First-principles data

Mn2FeCoAl2 (P4mm)
functional: PBEsol+DMFT
largest screened d-shell local moment in the paramagnetic phase: 1.559 μB
maximum instantaneous local moment of a d shell: 2.174 μB

orthorhombic Co$_4$La$_2$SiGeN$_2$ (Amm2)
functional: PBEsol+DMFT
largest screened d-shell local moment in the paramagnetic phase: 0.436 μB
maximum instantaneous local moment of a d shell: 1.530 μB
quasi-particle mass in units of the bare band mass: 1.656

tetragonal AlVSrS$_4$ (P4/nbm)
functional: PBEsol+DMFT
largest screened d-shell local moment in the paramagnetic phase: 2.024 μB
maximum instantaneous local moment of a d shell: 2.301 μB

tetragonal Pt$_3$MnSr$_2$Si$_4$ (P$\bar{4}$m2), Ga$_{\mathrm{Si}}$ (site 3 of 3), 12.5% Ga
functional: PBEsol+DMFT
largest screened d-shell local moment in the paramagnetic phase: 2.691 μB
maximum instantaneous local moment of a d shell: 3.084 μB

tetragonal Fe$_2$CdO$_4$ (I4$_1$/amd), V$_{\mathrm{Fe}}^{0}$, 28-atom cell
functional: PBEsol+DMFT
largest screened d-shell local moment in the paramagnetic phase: 4.721 μB
maximum instantaneous local moment of a d shell: 4.747 μB

RuCoNi (C2/m), (100) surface, 5.2 Å film
functional: PBEsol+DMFT
largest screened d-shell local moment in the paramagnetic phase: 1.155 μB
maximum instantaneous local moment of a d shell: 1.754 μB
quasi-particle mass in units of the bare band mass: 2.622

tetragonal CrPbCs$_2$Cl$_6$ (I4/m)
functional: PBEsol+DMFT
largest screened d-shell local moment in the paramagnetic phase: 3.862 μB
maximum instantaneous local moment of a d shell: 3.922 μB

Ta2WMn (Fm-3m), (110) surface, 4.4 Å film
functional: PBEsol+DMFT
largest screened d-shell local moment in the paramagnetic phase: 0.666 μB
maximum instantaneous local moment of a d shell: 2.122 μB
quasi-particle mass in units of the bare band mass: 1.261

Sc5Fe2Cu (Fmmm), neutral Fe vacancy, 32-atom cell
functional: PBEsol+DMFT
largest screened d-shell local moment in the paramagnetic phase: 0.366 μB
maximum instantaneous local moment of a d shell: 1.804 μB

cubic ZnNiCoGe (F$\bar{4}$3m), Ge$_{\mathrm{Co}}^{0}$, 32-atom cell
functional: PBEsol+DMFT
largest screened d-shell local moment in the paramagnetic phase: 0.305 μB
maximum instantaneous local moment of a d shell: 1.350 μB

orthorhombic Al$_2$GaPdIr$_2$Ta$_3$ (Amm2)
functional: PBEsol+DMFT
largest screened d-shell local moment in the paramagnetic phase: 0.019 μB
maximum instantaneous local moment of a d shell: 0.774 μB
quasi-particle mass in units of the bare band mass: 1.002

tetragonal CuPt$_2$Co (I4/mmm), (100) face, 5.7 Å film
functional: PBEsol+DMFT
largest screened d-shell local moment in the paramagnetic phase: 1.899 μB
maximum instantaneous local moment of a d shell: 2.021 μB

hexagonal MoAs (P$\bar{6}$m2)
functional: PBEsol+DMFT
largest screened d-shell local moment in the paramagnetic phase: 0.091 μB
maximum instantaneous local moment of a d shell: 1.747 μB
quasi-particle mass in units of the bare band mass: 1.112

orthorhombic Ru$_2$Cl$_5$I (Amm2)
functional: PBEsol+DMFT
largest screened d-shell local moment in the paramagnetic phase: 0.292 μB
maximum instantaneous local moment of a d shell: 1.400 μB

tetragonal Mn$_4$CaGe$_6$ (I$\bar{4}$2m), (001) face, 13.1 Å film
functional: PBEsol+DMFT
largest screened d-shell local moment in the paramagnetic phase: 2.219 μB
maximum instantaneous local moment of a d shell: 2.780 μB

orthorhombic GaTi$_3$O (Cmcm), (110) face, 5.9 Å film
functional: PBEsol+DMFT
largest screened d-shell local moment in the paramagnetic phase: 0.426 μB
maximum instantaneous local moment of a d shell: 1.663 μB
quasi-particle mass in units of the bare band mass: 1.323

FePd6Al (P4/mmm), neutral Fe vacancy, 32-atom cell
functional: PBEsol+DMFT
largest screened d-shell local moment in the paramagnetic phase: 2.964 μB
maximum instantaneous local moment of a d shell: 3.075 μB

cubic Co$_4$HfY (F$\bar{4}$3m), Lu$_{\mathrm{Y}}$, 1 in 4
functional: PBEsol+DMFT
largest screened d-shell local moment in the paramagnetic phase: 0.324 μB
maximum instantaneous local moment of a d shell: 1.498 μB

monoclinic TaHfSe$_2$Te$_2$ (Cm), Cr$_{\mathrm{Ta}}$, 25% Cr
functional: PBEsol+DMFT
largest screened d-shell local moment in the paramagnetic phase: 3.299 μB
maximum instantaneous local moment of a d shell: 3.522 μB

tetragonal Pd$_2$SrP$_4$ (I4/mmm)
functional: PBEsol+DMFT
largest screened d-shell local moment in the paramagnetic phase: 0.019 μB
maximum instantaneous local moment of a d shell: 0.717 μB
quasi-particle mass in units of the bare band mass: 1.017

hexagonal Co (P6/mmm), (0001) face, 8.8 Å film
functional: PBEsol+DMFT
largest screened d-shell local moment in the paramagnetic phase: 1.140 μB
maximum instantaneous local moment of a d shell: 1.709 μB
quasi-particle mass in units of the bare band mass: 2.524

Hf7TiC8 (P4/mmm), neutral O interstitial, 32-atom cell
functional: PBEsol+DMFT
largest screened d-shell local moment in the paramagnetic phase: 0.031 μB
maximum instantaneous local moment of a d shell: 1.475 μB

orthorhombic In$_3$AlGa$_4$Mn$_4$ (Imm2)
functional: PBEsol+DMFT
remark: not the ground state
largest screened d-shell local moment in the paramagnetic phase: 1.663 μB
maximum instantaneous local moment of a d shell: 2.490 μB
quasi-particle mass in units of the bare band mass: 3.718

tetragonal CrTiHf$_2$N$_4$ (I$\bar{4}$m2), (100) face, 10.9 Å film
functional: PBEsol+DMFT
largest screened d-shell local moment in the paramagnetic phase: 3.917 μB
maximum instantaneous local moment of a d shell: 4.048 μB